Simulation summary

rSCAN run on YScPt in P4/nmm finished: atomic volume = 23 Å^3/atom
MS2 run on Cd2Sn2As3Sb in C2 (remark: doubtful: it includes the strain energy of another functional's geometry) finished: E_form = -0.1 eV per atom
PBEsol run on Pb6S2Te3Se in Cm finished: vt (polycrystal) = 1.858 km/s, θD from elastic constants = 198.3 K
HSE06 run on dicopper tin trisulfide (Cu2SnS3) in Cc finished: computed Eg = 0.5 eV